Pd2Si [P-62m], dissolved Ta, rich limits set by the pure elements or spontaneous vacancies, ignoring other compounds; RPBE on r2SCAN geometries (remark: the same calculation in r2SCAN missed its lab check); Pd-rich equilibrium activation enthalpy of diffusion via V_Pd, with its most stable site as the zero of energy: 4.23 eV; Si-rich equilibrium activation enthalpy of diffusion via V_Pd, with its most stable site as the zero of energy: 1.81 eV